Computed values

We ran ωB97M-V/C-PCM//B3LYP-D4 on aqueous-phase scission of the hafnium–oxygen bond in Hf(OH)3-OHf(OH)3 (a molecular model for HfO2) by the H2PO4⁻ ion (3 further explicit waters, etchant at 1 mol/L, a path on which the metal first binds the new group) (remark: this method missed its lab check; the metal has fewer neighbors than in many solids, so may react far more easily than its film; the metal may hold too few waters; ωB97M-V's barriers on metals are below measured ones; forms with a further bridge, which can be much lower, were left out) and found that its ΔG‡ at 25 °C (maximum rise in G from the reactants or any prior minimum) is 100.7 kJ/mol and its log10 of the Eyring rate constant per bond (s⁻¹) at 25 °C and 1 M etchant is -4.8.
We ran r2SCAN-D4//ωB97X-D3(BJ) on dissociative electron capture by gaseous NCl2Br to form atomic bromine and NCl2⁻ (a loose cluster of fragments) (remark: not checked against measurements) and found that its thermochemical threshold Eth(0 K) is -1.22 eV.